Simulation summary

crystal  space group  system  theory  remark  bulk modulus [GPa]  lab value
Ca5Au4Mg  P4/mmm  -  SevenNet-0 (machine-learned potential)  -  39  -
NaCl-type NpP  -  -  PET-OMat-S (machine-learned potential)  -  64  -
Zn2CdTe3  Cmc2_1  -  SevenNet-0+D3(BJ) (machine-learned potential)  -  45  -
ZrPtNi3Pd  Cc  -  PET-OMat-S (machine-learned potential)  -  191  -
Cs2PtC6N6  P-31m  -  r2SCAN meta-GGA  -  12  -
HgMn6Se7  I-4m2  -  MACE-MPA-0 (machine-learned potential)  -  40  -
CdAlPTe  R3m  -  r2SCAN meta-GGA  -  60  -
Hf2PtNiGe2  R3m  cell parameters taken from Ti2PtNiGe2  DFT (PBEsol)  -  241  -
TiFeCoGe  F-43m  -  r2SCAN meta-GGA  -  207  -
MgS  P6_3mc  P63mc starting geometry  DFT (PBEsol)  -  58  MgS (Fm-3m): bulk modulus = 78.9 GPa
AlInN2  P3m1  -  DFT-LDA  -  167  -
ReNi7  Fm-3m  -  r2SCAN meta-GGA  doubtful  239  -
Ti2CoRuGe2  Pmc2_1  -  r2SCAN meta-GGA  -  175  -
NbPd2  Immm  -  DFT (PBEsol)  -  222  -
Pd3Cu3Ga2  Pmmm  -  DFT (PBEsol)  -  173  -
YFe2C2  I4/mmm  on the lattice of LaFe2C2  PET-OMat-S (machine-learned potential)  -  94  -